Calculated properties

Formula; Space group; Case; Theory; Remark; Result; experimental value
SrHfO3 (strontium hafnate); R-3, no. 148; -; DFT (r2SCAN); -; formation energy -3.6 eV per atom; SrHfO3 (Pnma): formation enthalpy = -426.26 kcal/mol (298 K)
CdGaAsS; R3m; -; DFT (r2SCAN); -; electron effective mass 0.07 electron masses; -
CuMgP; P-62m, no. 189; -; DFT (LDA); -; volume 14 Å³ per atom; -
CuMgScSn; F-43m, no. 216; on the lattice of MgScPdSn; HISS; -; calculated band gap 0.0 eV; -
NbPd3Zn2; P4/mmm, no. 123; -; DFT (r2SCAN); -; "lattice constant a 2.853 Å; lattice constant c 10.78 Å; density 10.27 g/cm³; mean distance to the nearest neighbour 2.668 Å"; -
ordered Ge0.7Si0.3; R3m, no. 160; -; MVS; -; hole mass (harmonic mean over directions) 0.167 m_e; -
YSc2Ga2N5; R-3m; -; r2SCAN+D3(BJ); -; volume 11 Å³ per atom; -
LaNbO6PbZn; R3, no. 146; -; hybrid DFT (HSE06); without LO-TO splitting; highest zone-center phonon 776 cm⁻¹; -